First-principles data

DFT (r2SCAN) gives the (010) surface of TiTa4C5 [Immm, No. 71] (4.4 Å film) a work function of 3.22 eV.
DFT-PBEsol predicts that a neutral Zr monovacancy in Zn6Zr2Ca [P6/mmm, No. 191] (27-atom cell) has a density of states within about 0.4 eV of the Fermi level of 0.700 states/eV per atom.